optPBE-vdW gives NiYSe (Amm2) an energy of formation of -1.1 eV per atom.
DFT (r2SCAN) predicts that ordered K0.5Rb0.5Au (P4/mmm) has an energy of formation of -0.3 eV per atom.
DFT (PBEsol) predicts that Ca<sub>6</sub>GaInO<sub>2</sub> (Fm-3m) has an energy of formation of -1.4 eV per atom.
DFT-LDA gives AgCsSe (P6<sub>3</sub>/mmc) (remark: doubtful: it includes the strain energy of another functional's geometry) an energy of formation of -0.7 eV per atom.
DFT (PBEsol) predicts that ZnCN2 (R-3m) has an energy of formation of 0.0 eV per atom.
rev-vdW-DF2 predicts that C<sub>3</sub>HfTa<sub>2</sub> (Immm) has an energy of formation of -0.8 eV per atom.
r2SCAN+D4 predicts that AgAlS<sub>4</sub>Zn<sub>2</sub> (I-42m) has an energy of formation of -1.0 eV per atom.
DFT (r2SCAN) gives TiNb4AlC2 (P-6m2) an energy of formation of -0.5 eV per atom.
hybrid DFT (HSE06) gives VCr3B2 (Fmm2) an energy of formation of 0.1 eV per atom.
MACE-MPA-0 (machine-learned potential) predicts that Li3Ga (Fm-3m) has an energy of formation of -0.2 eV per atom.
vdW-DF2 gives FeRuRhGe (F-43m) an energy of formation of -0.1 eV per atom.
MS1 gives BaS<sub>3</sub>Sr<sub>2</sub> (Immm) an energy of formation of -2.1 eV per atom.